DFT results

MACE-MPA-0+D3(BJ) (machine-learned potential) run on TaS2IBr (P-1, #2) (remark: without LO-TO splitting) finished: highest zone-center phonon = 541 cm⁻¹
PBEsol run on Pb2HfTiO6 (Cm, #8) finished: mean electronic relative permittivity = 6.723, long-wavelength refractive index (mean over directions) = 2.593
PBEsol run on MgB2Se2S2 (Cm, #8) finished: calculated band gap = 1.54 eV
PBEsol run on L21 ZrCu2In, at 6 GPa (remark: without LO-TO splitting) finished: highest zone-center phonon = 210 cm⁻¹
PBEsol run on Cu5Ge (C2/m, #12) finished: density of states within about 0.2 eV of the Fermi level = 0.308 states/eV per atom, shear modulus (Hill average) = 47.44 GPa, Young's modulus (Hill average) = 129.2 GPa, Poisson's ratio (Hill average) = 0.362, longitudinal speed of sound in a polycrystal = 4.910 km/s, transverse speed of sound in a polycrystal = 2.285 km/s
r2SCAN run on Hf5ZrC2 (C2/m, #12) finished: density of states within about 0.4 eV of the Fermi level = 0.741 states/eV per atom, highest zone-centre vibration of the computed cell = 592.8 cm⁻¹, energy of mixing from Zr3C and Hf3C in the Immm structure = 8.543 meV/atom
MS2 run on TiTaAl (P63/mmc) finished: formation energy = -0.30 eV per atom
HSE06+D3(BJ) run on MgS2O6 (R3) (remark: doubtful) finished: hole mass (harmonic mean over directions) = 2.855 m_e
HSE06 run on Pt3Au2Cu (P-3m1) finished: volume = 15.4 Å³ per atom
PBEsol run on Pb6CdSe7 (I4/mmm, #139), -1% biaxial strain in the (110) plane finished: energy relative to the unstrained cell = 2.585 meV/atom, mean in-plane stress, positive in tension = -1.541 GPa
GW (G0W0 from HSE06) run on KB3S5 (P1) finished: calculated smallest direct gap = 4.710 eV
r2SCAN+rVV10 run on YCd2AsO6 (R3, #146) finished: calculated band gap = 2.52 eV
HSE06 run on ScZn2Ge (P4/mmm) finished: elastic constant C13 = 42.48 GPa, elastic constant C33 = 133.6 GPa, elastic constant C44 = 62.57 GPa, Poisson's ratio (Hill average) = 0.215, longitudinal speed of sound in a polycrystal = 5.144 km/s, transverse speed of sound in a polycrystal = 3.100 km/s
r2SCAN+rVV10+SOC run on ZrPtS3Te (P3m1), -0.5% biaxial strain in the (0001) plane finished: volume = 22.8 Å³ per atom
GAM run on CdZn4Se4Te (R3m), at 2 GPa finished: lowest optical phonon at the zone centre (negative if imaginary) = 28.37 cm⁻¹
r2SCAN run on CaGeF6 (Fm-3m, #225) (remark: doubtful) finished: hole mass (harmonic mean over directions) = 4.608 m_e